{"compound": "Mn3SSe2", "space_group": "C2/m, no. 12", "system": "+1.5% biaxial strain in the (010) plane", "method": "DFT-PBEsol", "net magnetic moment [μB/atom]": 0.00}
{"compound": "ReNiPt4Ga2", "space_group": "R-3m, no. 166", "method": "DFT-PBEsol", "remark": "doubtful", "net magnetic moment [μB/atom]": 0.18}
{"compound": "MnSb", "space_group": "P63/mmc", "system": "started as Pnma", "method": "DFT (r2SCAN)", "net magnetic moment [μB/atom]": 1.66, "expt.": "saturation moment per atom 1.75 μB"}
{"compound": "Ag2Ti7Mn2O19", "space_group": "C2/m", "method": "PBE+U", "net magnetic moment [μB/atom]": 0.20}
{"compound": "MnFeCo2Ni4", "space_group": "Pmm2, no. 25", "system": "-1% uniaxial strain along [100]", "method": "DFT (r2SCAN)", "net magnetic moment [μB/atom]": 1.61}
{"compound": "Mn6Pt5Cu", "space_group": "Pmmm, no. 47", "system": "-2.4% biaxial strain in the (010) plane, other dimensions held", "method": "DFT-PBE", "net magnetic moment [μB/atom]": 2.08}
{"compound": "Sr2RuNbO6", "space_group": "P4/mmm, no. 123", "system": "-1.6% biaxial strain in the (110) plane", "method": "DFT-PBE", "net magnetic moment [μB/atom]": 0.12}
{"compound": "Ni", "space_group": "Fm-3m", "method": "DFT (LDA)", "net magnetic moment [μB/atom]": 0.57, "expt.": "saturation moment per atom 0.6 μB (bulk)"}
{"compound": "B2 TiCu", "space_group": "Pm-3m, no. 221", "method": "r2SCAN+rVV10", "net magnetic moment [μB/atom]": 0.47}
{"compound": "TaCo2Cu", "space_group": "P3m1", "method": "DFT-PBEsol", "net magnetic moment [μB/atom]": 0.71}
{"compound": "K2Ni5Sn3", "space_group": "I4/mmm, no. 139", "method": "DFT-PBE", "net magnetic moment [μB/atom]": 0.00}
{"compound": "CrNbF6", "space_group": "I4/mmm, no. 139", "method": "PBE+U", "net magnetic moment [μB/atom]": 0.38}
{"compound": "Li2MnAlF7", "space_group": "Imma, no. 74", "method": "DFT (r2SCAN)", "net magnetic moment [μB/atom]": 0.00}
{"compound": "La2RuCuSb4", "space_group": "P-4m2, no. 115", "system": "+1% biaxial strain in the (100) plane, other dimensions held", "method": "DFT-PBE", "net magnetic moment [μB/atom]": 0.05}
{"compound": "YCo3", "space_group": "R-3m, no. 166", "system": "-2.4% biaxial strain in the (0001) plane", "method": "DFT-PBEsol", "net magnetic moment [μB/atom]": 0.76, "expt.": "unstrained YCo3 (R-3m): saturation moment per atom 0.38 μB (crystalline, average Co moment)"}
{"compound": "CuGaSn2O6", "space_group": "Pmm2, no. 25", "system": "on the lattice of CuInSn2O6", "method": "DFT (LDA)", "net magnetic moment [μB/atom]": 0.03}